r2SCAN run on CoCuAl in I4mm, no. 107 finished: average band velocity magnitude at EF = 4.367 10⁵ m/s
RPBE run on NbMo, thin (100)-oriented layer, thickness ≈ 8 Å finished: mean density of states in a window of roughly ±0.2 eV centred on EF = 1.118 states/eV per atom
MACE-MPA-0 (machine-learned potential) run on Hf2ZrNbO8 in Amm2, no. 38, neutral O vacancy (site 2 of 6), 24-atom cell, chemical potentials of the pure elements finished: ΔEf = 5.40 eV
PBEsol run on lonsdaleite Si, (0001) facet, 12.6 Å thick hydrogen-passivated film finished: slab thickness between the outermost non-H nuclei = 10.22 angstrom, smallest separation between two non-hydrogen atoms = 2.340 angstrom
PBEsol run on ScAlN2 in P3m1 finished: lattice parameter a = 3.327 angstrom, lattice parameter c = 5.117 angstrom
PBEsol run on Sr2HfTiO6 in I4/m, (100) surface, 5.6 Å film finished: surface energy γ = 1.05 J/m^2
PBE run on Co4NiSi10 in C2/m, no. 12, Ge on the Si site (site 4 of 5), substituted fraction x = 1/30 finished: mean density of states in a window of roughly ±0.4 eV centred on EF = 0.292 states/eV per atom
MACE-MPA-0 (machine-learned potential) run on TiSiC2 in R3m, no. 160, (11-20) facet, film thickness 4.8 Å finished: surface energy γ = 2.01 J/m^2
PBE run on rhombohedral Bi, (10-11) facet, film thickness 11.3 Å finished: mean NN distance = 3.125 angstrom, film thickness (nucleus to nucleus) = 9.434 angstrom, shortest nearest-neighbor distance = 3.123 angstrom
B3LYP run on SnGeTeSe in Pm, no. 6 finished: calculated bandgap energy = 1.12 eV
LAK run on MoSSe in Pm, no. 6, nanosheet, number of layers: 2 (remark: doubtful) finished: E_vac − E_VBM = 5.45 eV
PBE run on Ga2Al3P5 in Imm2, no. 44, neutral Ga-on-Al antisite defect (site 2 of 2), supercell of 30 atoms finished: calculated max. energy gap near EF = 1.643 eV, calculated energy of the lowest unoccupied state relative to the highest occupied state = 1.643 eV